{"compound": "wurtzite AlN", "space_group": "P63mc", "system": "Ge on Al's site next to Zn on Al's site, charge +1, spin 1/2, about C1 symmetry, nucleus: Al with 4 N at 1.86 to 1.90 Å, 1.9 Å from the atom with the most spin", "method": "PBEsol on HSE06 geometries", "remark": "the isotropic part lacks core polarization", "isotropic ²⁷Al hyperfine coupling a [MHz]": -15.6, "axial ²⁷Al hyperfine coupling b (A∥ = a + 2b) [MHz]": 0.75}
{"compound": "α-Al2O3", "system": "Zn replacing Al adjacent to Y replacing Al (ZnAl–YAl), charge +2, spin 3/2, about C1 symmetry, nucleus: Al with 6 O at 1.83 to 2.00 Å, 1.91 Å from the atom with the most spin", "method": "PBEsol on HSE06 geometries", "remark": "the ground state is unsure; the isotropic part lacks core polarization", "isotropic ²⁷Al hyperfine coupling a [MHz]": -5.90, "axial ²⁷Al hyperfine coupling b (A∥ = a + 2b) [MHz]": 0.24}